reaction [MoO(OH)2(H2O)3]⁺ ⇌ [MoO(OH)3(H2O)] + H2O + H⁺ in aqueous solution by r²SCAN-D4/SMD//B3LYP-D4 with no outer waters and a literature proton hydration energy (remark: the same calculation in ωB97M-V/SMD missed its lab check; the method's mean absolute error on like measurements is 4.0 log units) → ionisation constant pKa at 25 °C -2.3
solution-phase equilibrium [Cu(C2O4)(H2O)]⁻ ⇄ [Cu(C2O4)(OH)]²⁻ + H⁺ (solvent: water), ligand, in any protonation state: oxalate by PBE0-D3(BJ)/SMD//B3LYP-D4 with no outer waters and a literature proton hydration energy (remark: the same calculation in ωB97M-V/SMD missed its lab check; the method's mean absolute error on like measurements is 4.1 log units) → ionisation constant pKa at 25 °C 12.1
dissociation of aqueous [CoCl(H2O)5]²⁺ into [CoCl(OH)(H2O)4]⁺ and H⁺ by PBE0-D3(BJ)/SMD//B3LYP-D4 with no outer waters and a literature proton hydration energy (remark: the same calculation in ωB97M-V/SMD missed its lab check; the method's mean absolute error on like measurements is 4.1 log units; a closed shell was kept, though an open one is lower; a species may have a lower form) → ionisation constant pKa at 25 °C -1.2
the aqueous equilibrium [Ta(C2H3O2)(OH)4(H2O)] ⇌ [Ta(C2H3O2)(OH)5]⁻ + H⁺, ligand, in any protonation state: acetate by r²SCAN-D4/SMD//B3LYP-D4 with no outer waters and a literature proton hydration energy (remark: the same calculation in ωB97M-V/SMD missed its lab check; the method's mean absolute error on like measurements is 4.0 log units) → ionisation constant pKa at 25 °C 6.7
the aqueous equilibrium C6H6N3⁺ ⇌ C6H5N3 + H⁺, ligand, in any protonation state: benzotriazole by DLPNO-CCSD(T)/CBS//B3LYP-D4 plus ωB97M-V/SMD solvation with no outer waters and a literature proton hydration energy (remark: the same calculation in ωB97M-V/SMD missed its lab check; the method's mean absolute error on like measurements is 3.2 log units) → ionisation constant pKa at 25 °C -2.8
the aqueous equilibrium [Ta(OH)3(H2O)3]²⁺ ⇌ [Ta(OH)4(H2O)2]⁺ + H⁺ by LC-ωPBE-D3(BJ)/SMD//B3LYP-D4 with no outer waters and a literature proton hydration energy (remark: the same calculation in ωB97M-V/SMD missed its lab check; the method's mean absolute error on like measurements is 4.1 log units) → ionisation constant pKa at 25 °C -6.7
acid-base equilibrium BiCl2(H2O)6⁺ = BiCl2(OH)(H2O)2⁰ + 3 H2O + H⁺ in aqueous medium by ωB97M-V/C-PCM//B3LYP-D4 with no outer waters and a literature proton hydration energy (remark: the same calculation in ωB97M-V/SMD missed its lab check) → ionisation constant pKa at 25 °C -2.0
the aqueous equilibrium [In(NH3)2(H2O)4]³⁺ ⇌ [In(NH3)2(OH)(H2O)3]²⁺ + H⁺ by PBE0-D3(BJ)/SMD//B3LYP-D4 with no outer waters and a literature proton hydration energy (remark: the same calculation in ωB97M-V/SMD missed its lab check; the method's mean absolute error on like measurements is 4.1 log units) → ionisation constant pKa at 25 °C 2.5
the aqueous equilibrium [CoF(H2O)5]⁺ ⇌ [CoF(OH)(H2O)4] + H⁺ by PBE0-D3(BJ)/SMD//B3LYP-D4 with no outer waters and a literature proton hydration energy (remark: the same calculation in ωB97M-V/SMD missed its lab check; the method's mean absolute error on like measurements is 4.1 log units) → ionisation constant pKa at 25 °C 13.4
deprotonation of C3H8NO2S⁺ to C3H7NO2S and H⁺ in aqueous solution, ligand, in any protonation state: L-cysteinate by r²SCAN-D4/SMD//B3LYP-D4 with 12 explicit outer waters (remark: the method's mean absolute error on like measurements is 2.0 log units) → ionisation constant pKa at 25 °C 0.5
dissociation of aqueous [Al(HO2)(H2O)5]²⁺ into [Al(HO2)(OH)(H2O)4]⁺ and H⁺, ligand, in any protonation state: peroxide by LC-ωPBE-D3(BJ)/SMD//B3LYP-D4 with no outer waters and a literature proton hydration energy (remark: the same calculation in ωB97M-V/SMD missed its lab check; the method's mean absolute error on like measurements is 4.1 log units) → ionisation constant pKa at 25 °C 2.1
deprotonation of C2H9N2⁺ to C2H8N2 and H⁺ in aqueous solution, ligand, in any protonation state: ethylenediamine by ωB97M-V/SMD//B3LYP-D4 with no outer waters and a literature proton hydration energy (remark: this method missed its lab check; the method's mean absolute error on like measurements is 3.0 log units) → ionisation constant pKa at 25 °C 8.3, standard Gibbs free energy of reaction at 25 °C 47.2 kJ mol⁻¹
aqueous-phase deprotonation step [Sb(C2H3O2)(OH)2(H2O)] → [Sb(C2H3O2)(OH)3]⁻ + H⁺, ligand, in any protonation state: acetate by ωB97M-V/SMD//B3LYP-D4 with no outer waters and a literature proton hydration energy (remark: this method missed its lab check; the method's mean absolute error on like measurements is 4.1 log units) → ionisation constant pKa at 25 °C 5.9, standard Gibbs free energy of reaction at 25 °C 33.6 kJ mol⁻¹
formation of neutral [Zn(HPO4)(H2O)5] and H⁺ from the [Zn(H2PO4)(H2O)5]⁺ cation in water, ligand, in any protonation state: phosphate by ωB97M-V/SMD//B3LYP-D4 with 12 explicit outer waters (remark: this method missed its lab check; the method's mean absolute error on like measurements is 1.6 log units) → ionisation constant pKa at 25 °C 1.8, standard Gibbs free energy of reaction at 25 °C 10.0 kJ mol⁻¹
the aqueous equilibrium [IrCl(H2O)5]²⁺ ⇌ [IrCl(OH)(H2O)4]⁺ + H⁺ by PBE0-D3(BJ)/SMD//B3LYP-D4 with 12 explicit outer waters (remark: the same calculation in ωB97M-V/SMD missed its lab check; the method's mean absolute error on like measurements is 2.2 log units) → ionisation constant pKa at 25 °C 2.4
formation of neutral [WO(OH)3(H2O)2] and H⁺ from the [WO(OH)2(H2O)3]⁺ cation in water by r²SCAN-D4/SMD//B3LYP-D4 with 12 explicit outer waters (remark: the same calculation in ωB97M-V/SMD missed its lab check; the method's mean absolute error on like measurements is 2.6 log units) → ionisation constant pKa at 25 °C 0.9